DFT results

HSE06 gives a (100)-oriented surface of SrMgPdGe₂ (I4̄m2, tetragonal) (8.6 Å thin film) an electron work function of 3.4 eV.

AM05 predicts that Mg₂HfGeO₆ (R3, rhombohedral) has a computed band gap E_g of 4.2 eV.

HSE06 gives the (110) surface of K3NbSe2Te2 (Fmm2) (20.2 Å film) an average nearest-neighbor distance of 2.797 Å, a geometric slab thickness excluding atomic radii of 19.34 Å and a minimum nearest-neighbour distance of 2.353 Å.

r2SCAN+D3(BJ) gives a V_Te⁰ center (site 2 of 3) in HfZr₂Se₃Te₃ (P3m1, trigonal) (cell size N_atoms = 36) a N(E) within ~0.4 eV of E_F of 0.305 states/eV per atom.